TiNbSi (P31m), Mo substituting for Ti, 1 in 9; PBEsol; substitution energy E_sub 0.87 eV
FeGe2 (I4/mcm), Ta substituting for Ge, 1 in 16; PET-OMat-S (machine-learned potential); substitution energy E_sub -0.08 eV
hexagonal perovskite Nb4Ba5O15, sodium dopant on a barium site (Na_Ba) (site 3 of 3), 1 in every 5 substituted; r²SCAN+D3(BJ)-ATM; substitution energy E_sub 5.74 eV
AlAg4Au5 (#123), thallium dopant on an aluminum site (Tl_Al), 1 in every 4 substituted; PBEsol; substitution energy E_sub 2.23 eV
3R-CuScO2, platinum dopant on a copper site (Pt_Cu), 1 in every 7 substituted; r²SCAN; substitution energy E_sub 1.31 eV
Rh2O3(II)-type Fe2O3, cobalt dopant on an iron site (Co_Fe), 1 in every 16 substituted; PBEsol (remark: doubtful: the cell isn't fully relaxed); substitution energy E_sub 0.41 eV
AlNiRuMn (#216), iron dopant on a ruthenium site (Fe_Ru), 1 in every 8 substituted; MACE-MPA-0 (machine-learned potential); substitution energy E_sub 0.33 eV
Al4PtCa (#11), lead dopant on an aluminum site (Pb_Al) (4-fold site), 1 in every 16 substituted; r²SCAN+SOC (remark: doubtful: it includes the strain energy of another functional's geometry); substitution energy E_sub 1.48 eV
ilmenite-type ZnTiO3 (R-3), Ag substituting for Zn, 1 in 8; PBEsol; substitution energy E_sub 3.71 eV
Rh4RuV3 (#38), titanium dopant on a vanadium site (Ti_V) (site 1 of 3), 1 in every 12 substituted; HSE06 (remark: doubtful: the cells may be in different spin or electronic states, so their differences needn't come from the stated change); substitution energy E_sub -3.18 eV
CdFrCl3 (#221), lithium dopant on a cadmium site (Li_Cd), 1 in every 8 substituted; r²SCAN+rVV10; substitution energy E_sub 0.78 eV
CdSrCs2As2 (#115), rubidium dopant on a cesium site (Rb_Cs), 1 in every 8 substituted; optB88-vdW; substitution energy E_sub 0.12 eV
AuI (#67), chlorine dopant on an iodine site (Cl_I), 1 in every 16 substituted; PET-OMat-S (machine-learned potential) (remark: doubtful: it includes the strain energy of another functional's geometry); substitution energy E_sub -0.39 eV
AlAu2Zr (#225), hafnium dopant on a zirconium site (Hf_Zr), 1 in every 8 substituted; r²SCAN; substitution energy E_sub 0.20 eV
Ge8SSe7 (Cm), As substituting for Se (site 1 of 5), 1 in 14; LDA (remark: doubtful: it includes the strain energy of another functional's geometry); substitution energy E_sub 1.15 eV
RaIn2P2 (P63/mmc), Pb substituting for In, 1 in 12; PBEsol (remark: doubtful); substitution energy E_sub 0.99 eV